First-principles data

compound	case	theory	shortest Mn-Ru distance from the solute [Å]	shortest Mn-Al distance from the solute [Å]	Bader charge of the Mn solute [e]	Hirshfeld magnetic moment of the Mn solute [μB]	Voronoi volume of the Mn solute [Å³]
Mn substituting for Al at the Σ3 (111)[1-10] symmetric tilt grain boundary in CsCl-type RuAl	most stable site, one solute atom per 0.62 nm²	DFT (r2SCAN)	2.54	3.06	0.72	3.21	14.4